ordered SrHf₀.₅Zr₀.₅O₃ [P4/mmm] / revPBE / conduction-band effective mass 0.51 mₑ
ScAlO₃ (scandium orthoaluminate) [C2/m], +1.6% biaxial strain in the (001) plane, other dimensions held / MACE-MPA-0 (machine-learned potential) / strain energy 6.962 meV/atom / mean in-plane stress σ_∥ (positive = tensile) 5.826 GPa
quaternary Heusler MnCoNiSn [F-43m] / r²SCAN (remark: doubtful: it includes the strain energy of another functional's geometry) / formation energy -0.2 eV atom⁻¹
LiNbO₃ (lithium metaniobate) [Pna2₁], -1.2% biaxial strain in the (001) plane / GGA-PBEsol (remark: doubtful) / direction-averaged hole mass m_h (harmonic mean) 3.106 mₑ